Formula; Space group; Case; Theory; Remark; Result
reactant complex of the gas-phase reaction HfCp2Cl2 + Si(NH2)3 → HfCp2Cl + SiCl(NH2)3; -; "doublet; second reactant: a molecular model of a K centre, which is a threefold Si with an unpaired electron; surface modeled: silicon nitride"; ωB97X-D3(BJ); -; "entropy with respect to the infinitely separated reactants (298 K, 1 bar) -188.5 J/(mol K); d(Hf–Si) of the additional bond between the reactants 2.96 Å; Hf–Si Mayer BO (additional inter-reactant bond) 0.46; net charge of the first reactant fragment from Hirshfeld population analysis -0.09 e; net unpaired spin population on the atoms from the first reactant 0.44"
amorphous Al2O3 with 7.2 OH per nm²; -; "MoCl5 adsorbed on a full inhibitor layer of aniline (bound by aniline + OH* → C6H6N* + H2O; 4.5 per nm²), less one molecule per cell,, 1.11 nm² cell"; rev-vdW-DF2//r²SCAN+rVV10; "not checked against measurements; one patch of a glass that a learned potential made; the adsorbed precursor has a lower state, perhaps behind a barrier; the slab has a lower form"; molecular ΔE_ads (negative for binding) -0.62 eV
the gas-phase dissociation Sn(SiCl3)Cl3 → SnCl3 + SiCl3; -; -; r²SCAN-D4//ωB97X-D3(BJ); not checked against measurements; 0 K bond dissociation energy 2.34 eV
the second transition state in the aqueous cleavage of the Ga-O bond of Ga(OH)2(H2O)-OZn(OH)(H2O)2 (a cluster model of an oxide of In, Ga, Zn or Sn, such as IGZO or ITO) by HF2⁻; -; "3 further explicit waters, etchant at 1 mol/L, a path on which the metal first binds the new group; at this point: Ga-O breaks"; B3LYP-D4/C-PCM; -; "distance between the central Ga and the leaving O 2.681 Å; abs(ν_imag) 88 cm-1"
adsorbed NH2 on Si(111):CH3 with every surface Si site bearing one CH3; -; molecular adsorption, coverage 0.87 nm⁻²; ωB97M-V//r²SCAN+rVV10; "not checked against measurements; at best metastable, as a reacted form is lower in r2SCAN+rVV10; a bond of the surface opens"; adsorption energy, negative when adsorption is favourable -0.32 eV
clean Pt(111) surface; -; one impact of a neutral 14.3 eV Xe atom, θi = 45° from the normal, impact parameters b1 = 1.53 Å and b2 = 1.54 Å (both top-layer Pt), Ts = 0 K; r²SCAN molecular dynamics; "not checked against measurements; one trajectory, not a mean"; number of slab bonds that remain broken 0.00
amorphous InGaZnO4; -; "In atom (with a share of the trapped electrons; neighbours O at 2.17, 2.28 and 2.34 Å; nearest metal In at 2.97 Å; 3.02 Å from the defect) at interstitial H (charge -1; as a hydroxyl; nearest metals Ga at 2.5 Å, Ga at 2.5 Å, Ga at 2.8 Å, Ga at 2.9 Å and In at 3.0 Å)"; r²SCAN; "such values missed their lab check, which had only other elements; a learned potential made the glass; metals trap two of the electrons, and in HSE06 such forms are almost never as stable as charge +1; includes a lasting rearrangement of the glass"; "¹¹⁵In quadrupole coupling C_Q (eQV_zz/h) -340 MHz; EFG asymmetry parameter η 0.62"
amorphous indium gallium zinc oxide (In:Ga:Zn = 1:3:2 in atomic ratio) with interstitial hydrogen; -; per-site values, averaged; HSE06 + transition-state theory with r²SCAN prefactors; "a learned potential made the glass; not checked against measurements; in r2SCAN it would probably ionise first at some sites"; "log10 of the hop rate (s⁻¹) for the lowest-barrier H jump between metal atoms, charge state -1, 100 °C 2.2; log10 of the hop rate (s⁻¹) for the lowest-barrier H jump between metal atoms, charge state -1, 250 °C 5.2; log10 of the hop rate (s⁻¹) for the lowest-barrier H jump between metal atoms, charge state -1, 400 °C 6.7"
Ge(100)-(2×1), with one Cl on each dimer atom; -; etch step (*Ge)2(*GeCl)GeCl + MeOH(g) → (*Ge)2(*GeCl)Ge(OCH3) + HCl(g) (MeOH replacing Cl), 1.28 nm² cell; rev-vdW-DF2//r²SCAN+rVV10; not checked against measurements; "reactant adsorption energy (negative if bound) -0.37 eV; net energy change from isolated reactants to isolated products 0.42 eV; energy change on forming the adsorbed products from the separated reactants 0.19 eV; E_des of the gaseous product 0.23 eV"
amorphous WO3 with 4.1 OH per nm² (a model of tungsten's native oxide); -; reaction Mo(C6H6)2 → C12H11Mo* + H* (by C-H scission), 1.46 nm² cell, gas at 10 Pa; transition-state theory on HSE06-D3(BJ)//r²SCAN+rVV10; "r2SCAN+rVV10 missed its lab check on sticking probabilities; a higher saddle may lie on the way; a lower path may exist; a structure isn't fully relaxed; an electron probably moves on adsorption; its electronic state is in doubt; may be too low, as electrons probably enter the slab's coarsely sampled conduction band; one patch of a glass that a learned potential made; the adsorbed molecule is an ion; the path was followed in a higher electronic state; the product can fall back, so it assumes a further step that takes 1 s; with estimated vibrations"; "log10 of the site-normalized net reaction rate in s⁻¹ at 150 °C, with competing channels neglected -11.7; log10 of the site-normalized net reaction rate in s⁻¹ at 250 °C, with competing channels neglected -10.0; log10 of the site-normalized net reaction rate in s⁻¹ at 350 °C, with competing channels neglected -10.4; log10 of the site-normalized net reaction rate in s⁻¹ at 450 °C, with competing channels neglected -10.7"
gas-phase dissociative ionization e⁻ + AlH2(OtBu) → AlH2⁺ + OtBu + 2 e⁻; -; -; ωB97M-V//ωB97X-D3(BJ); not checked against measurements; minimum energy thermochemically required for the reaction at 0 K 12.02 eV
molybdenum (Mo); Im-3m; freestanding 0.63 nm (100) film, 4-atomic-layer slab, ordered Cl adsorption on the top side at a coverage of 10.1 × 10¹⁴ atoms/cm², conduction along [001] at 300 K; RPBE on rescaled r²SCAN geometries; "not checked against measurements; the adsorbed atoms are so close that they probably repel and overlap"; "width-normalized ballistic conductance at ΔEF = -0.2 eV 8.01 G₀/nm; width-normalized ballistic conductance at ΔEF = -0.1 eV 6.29 G₀/nm; width-normalized ballistic conductance at ΔEF = +0.1 eV 6.23 G₀/nm; width-normalized ballistic conductance at ΔEF = +0.2 eV 7.02 G₀/nm"